Calculated properties

•N≡Ga3 dangling bond with an added F, near the interface of Si₃N₄ on polar-face GaN, interface 2 (Si₃N₄ on N-polar GaN(000-1)), 1.0 Å into the GaN by r2SCAN (remark: one site in one model; the site was built around H, so may be tight; a lower structure may be missing; a nearby site is lower; a lower state of another sort isn't counted; not checked against measurements) → F binding energy (positive if bound) relative to interstitial F 4.9 Å into GaN, Fermi level at the GaN VBM 2.28 eV